Computed values

Calculations on the Ra-Hg-Sn compound Ra2HgSn in No. 225 (temperature: 300) with r²SCAN yield a lattice thermal conductivity along the c axis at 300 K (BTE, r2SCAN) of 0.43 W m⁻¹ K⁻¹.